Computed values

Task: estimate the r2SCAN+D3(BJ) result for TaSe5 (Cmcm) (+0.5% biaxial strain in the (100) plane).
Answer: density of states within about 0.4 eV of the Fermi level 0.330 states/eV per atom, energy relative to the unstrained cell 0.272 meV/atom and mean in-plane stress, positive in tension 0.323 GPa

Task: estimate the TM result for InGeBi (Pnma) (at the lattice parameters of InSnBi).
Answer: density of states within about 0.4 eV of the Fermi level 0.489 states/eV per atom

Task: estimate the DFT (r2SCAN) result for Nb3GeO6 (P6_322).
Answer: density of states within about 0.4 eV of the Fermi level 0.444 states/eV per atom

Q: What does DFT-PBEsol give for CrRu2MgZn (Pmmn) (+2.25% biaxial strain in the (100) plane)?
A: The density of states within about 0.4 eV of the Fermi level is 0.806 states/eV per atom, the energy relative to the unstrained cell is 9.221 meV/atom and the mean in-plane stress, positive in tension is 4.253 GPa.

Task: estimate the DFT (LDA) result for Mo3Si5C8 (P3m1).
Answer: density of states within about 0.4 eV of the Fermi level 0.363 states/eV per atom

Task: estimate the MS0 result for Ga7P2Bi4Sb (R3m).
Answer: density of states within about 0.4 eV of the Fermi level 0.103 states/eV per atom

Q: What does BEEF-vdW give for AuPd2Fe (P4/mmm) (two-up, one-down spin sequence)?
A: The density of states within about 0.4 eV of the Fermi level is 0.860 states/eV per atom, the spin polarisation near the Fermi level is -16.06 %, the largest spin moment on one atom is 3.155 μB and the energy relative to the parallel start is 90.59 meV per Fe atom.

Q: What does WC give for Sn2Pd5Ag5 (Pmm2) (Pmm2 ordered phase, 58% dissimilar pairs)?
A: The density of states within about 0.4 eV of the Fermi level is 0.360 states/eV per atom.

Task: estimate the DFT-PBEsol result for AgNi2S4 (Fd-3m).
Answer: density of states within about 0.4 eV of the Fermi level 0.603 states/eV per atom

Task: estimate the DFT (LDA) result for Mo3VB4 (P-1).
Answer: density of states within about 0.4 eV of the Fermi level 0.519 states/eV per atom

Task: estimate the HSE12 result for Co8BC3 (C2/m) (no spin).
Answer: density of states within about 0.4 eV of the Fermi level 0.418 states/eV per atom

Task: estimate the BEEF-vdW result for Hf2Zr5C3N4 (R3m).
Answer: density of states within about 0.4 eV of the Fermi level 0.249 states/eV per atom

Q: What does DFT (r2SCAN) give for Mo15Ta (Pm-3m)?
A: The density of states within about 0.4 eV of the Fermi level is 0.565 states/eV per atom.

Task: estimate the DFT-PBEsol result for Pd2AsTe3 (P-3m1).
Answer: density of states within about 0.4 eV of the Fermi level 0.418 states/eV per atom

Q: What does r2SCAN+SOC give for Ge4SSe6Te (P3m1) (at the lattice parameters of Pt4SSe6Te)?
A: The density of states within about 0.4 eV of the Fermi level is 0.371 states/eV per atom.

Task: estimate the DFT-PBEsol result for In2Pt (I4/mcm).
Answer: density of states within about 0.4 eV of the Fermi level 0.394 states/eV per atom

Q: What does r2SCAN+D3(BJ) give for RuTiSi (Pnma) (ε_[010] = +2%, uniaxial) (remark: doubtful: the average over energy may be far from the value at the Fermi level itself, and can even change the other way)?
A: The density of states within about 0.4 eV of the Fermi level is 0.420 states/eV per atom.

Task: estimate the DFT-PBEsol result for Ni2UGe2 (I4/mmm) (+3% isotropic strain within the (100) plane).
Answer: density of states within about 0.4 eV of the Fermi level 1.694 states/eV per atom, largest spin moment on one atom 1.845 μB, energy relative to the unstrained cell 15.06 meV/atom and mean in-plane stress, positive in tension 5.147 GPa

Task: estimate the hybrid DFT (HSE06) result for Ba2CuNi3P8 (P-4m2).
Answer: density of states within about 0.4 eV of the Fermi level 0.203 states/eV per atom

Q: What does hybrid DFT (HSE06) give for Hf4CoGa (P4/mcc)?
A: The density of states within about 0.4 eV of the Fermi level is 0.842 states/eV per atom.

Task: estimate the rVV10 result for Pd3Sc (Pm-3m) (unit cell dimensions taken from CmPd3).
Answer: density of states within about 0.4 eV of the Fermi level 0.768 states/eV per atom

Q: What does DFT (LDA) give for ZrHf2GeS8 (Cmmm)?
A: The density of states within about 0.4 eV of the Fermi level is 0.300 states/eV per atom.

Task: estimate the mTASK result for Ga2ZnCu9 (P4/mmm).
Answer: density of states within about 0.4 eV of the Fermi level 0.233 states/eV per atom

Task: estimate the DFT (r2SCAN) result for Ga3Fe13 (Amm2).
Answer: density of states within about 0.4 eV of the Fermi level 0.518 states/eV per atom, spin polarisation near the Fermi level -38.38 % and largest spin moment on one atom 2.728 μB

Q: What does hybrid DFT (HSE06) give for Au3Cu5Co2Fe2 (Cm)?
A: The density of states within about 0.4 eV of the Fermi level is 0.284 states/eV per atom, the spin polarisation near the Fermi level is -21.64 % and the largest spin moment on one atom is 3.265 μB.

Task: estimate the DFT-PBEsol result for Cu3Te6BrCl2 (P1) (on the lattice of Au3Te6BrCl2).
Answer: density of states within about 0.4 eV of the Fermi level 0.275 states/eV per atom

Task: estimate the revTPSS result for CrLuB4 (Cmmm).
Answer: density of states within about 0.4 eV of the Fermi level 0.215 states/eV per atom

Task: estimate the DFT (r2SCAN) result for Ta5BSn3 (P6_3/mcm).
Answer: density of states within about 0.4 eV of the Fermi level 0.508 states/eV per atom

Q: What does DFT (LDA) give for Ga4Al3N3Sb4 (R3m)?
A: The density of states within about 0.4 eV of the Fermi level is 0.262 states/eV per atom.

Q: What does DFT-PBEsol give for V2Ca3O7 (I4/mmm) (at the lattice parameters of Sr3V2O7)?
A: The density of states within about 0.4 eV of the Fermi level is 0.324 states/eV per atom, the spin polarisation near the Fermi level is 3.30 % and the largest spin moment on one atom is 0.076 μB.

Q: What does HSEsol give for BiSc4Se3 (P2/c)?
A: The density of states within about 0.4 eV of the Fermi level is 0.444 states/eV per atom.

Q: What does DFT (r2SCAN) give for Nb3Ta8 (C2/m) (under an applied pressure of 3 GPa)?
A: The density of states within about 0.4 eV of the Fermi level is 1.274 states/eV per atom.